{"compound": "Mn5Si3-type Zr₅Si₃", "method": "r²SCAN", "remark": "without LO-TO splitting", "maximum zone-center phonon frequency (no LO-TO splitting) [cm⁻¹]": 367}
{"compound": "W₂Ga₅", "space_group": "No. 127", "method": "r²SCAN", "remark": "without LO-TO splitting", "maximum zone-center phonon frequency (no LO-TO splitting) [cm⁻¹]": 267}
{"compound": "ordered GeSe₁.₅S₀.₅", "space_group": "No. 8", "method": "r²SCAN+rVV10", "remark": "without LO-TO splitting", "maximum zone-center phonon frequency (no LO-TO splitting) [cm⁻¹]": 409}
{"compound": "Sr2YTaO6", "space_group": "P21/c", "method": "r²SCAN", "remark": "without LO-TO splitting", "maximum zone-center phonon frequency (no LO-TO splitting) [cm⁻¹]": 800}